DFT results

r²SCAN run on Li3CaMg2N3 (R3m) finished: enthalpy of formation = -0.70 eV atom⁻¹
r²SCAN run on SrNi3O6 (P2/m) finished: energy above the convex hull of competing phases = 36 meV per atom